DFT results

gallium arsenide, (N_As + v_Ga) complex, charge -1, spin 1, about Cs symmetry, nucleus: As with 4 Ga at 2.45 to 2.48 Å, 4.08 Å from the atom with the most spin, mean of 2 alike / HSE06 (remark: the isotropic part lacks core polarization; in a test radical the isotropic part was over 25% off the all-electron value) / isotropic hyperfine coupling to arsenic-75: 10.0 MHz / axial component T of the As-75 hyperfine tensor (A∥ = a_iso + 2T): 8.66 MHz